First-principles data

Crystal & Symmetry & System & Theory & Remark & Result & measured \\
\hline
Er2Zr2O7 & C2/m & - & HSE & - & magnetic moment per atom 0.55 μB per atom & - \\
HfTa3Nb4 & Cmmm & - & SCAN & - & N(E) within ~0.2 eV of EF 1.529 states/eV per atom & - \\
orthorhombic Cu2TiS2Te & Imm2 & - & HSE & - & calculated minimum direct energy gap 1.232 eV & - \\
hexagonal HfCr6P4 & P-6m2 & - & GGA-PBEsol & without LO-TO splitting & highest-frequency Γ mode without LO–TO splitting 484 1/cm & - \\
BaVCl6 & R-3 & - & GGA-PBEsol & - & magnetic moment per atom 0.12 μB per atom & - \\
tetragonal LiPt4PdSb & P4/mmm & - & WC & - & calculated band gap 0.00 eV & - \\
CaMgZnSi2 & I-4m2 & - & r²SCAN & - & N(E) within ~0.2 eV of EF 0.255 states/eV per atom; G_VRH 38.39 GPa; Young's modulus E in the Hill approximation 96.36 GPa; elastic constant C11 119.8 GPa; elastic constant C12 33.14 GPa; elastic constant C13 36.69 GPa & - \\
tetragonal Ti4N2O5 & I4cm & - & MACE-MPA-0 (machine-learned potential) & - & volume per atom 10.0 A^3/atom & - \\
trigonal InGeS3 & P-31m & - & r²SCAN+D3(BJ) & - & volume per atom 22.4 A^3/atom & - \\
MoVGaC & P-3m1 & - & r²SCAN & - & ΔHf -0.38 eV atom⁻¹ & - \\
orthorhombic HfSe3 & Cmcm & pressure: 1 GPa & HSE06+D3(BJ) & - & calculated band gap 0.70 eV & HfSe3 (ZrSe3 type, P21/m) at ambient pressure: optical gap = 1.02 eV (diffuse reflectance spectroscopy) \\
Au2AgSn & P4/mmm & - & vdW-DF-cx & - & N(E) within ~0.2 eV of EF 0.272 states/eV per atom; average band velocity magnitude at EF 10.25 10⁵ m/s & - \\
monoclinic NaSnCl3 & Pm & - & SevenNet-l3i5 (machine-learned potential) & without LO-TO splitting & highest-frequency Γ mode without LO–TO splitting 202 1/cm & - \\
tetragonal SrNi2Ga2 & I4/mmm & - & r²SCAN & - & ΔHf -0.40 eV atom⁻¹ & - \\
trigonal BaLa2Se3 & P-3m1 & - & GGA-PBEsol & - & calculated band gap 0.00 eV & - \\
rhombohedral BaBiF6 & R-3m & pressure: 4 GPa & optB88-vdW & - & N(E) within ~0.2 eV of EF 0.384 states/eV per atom & - \\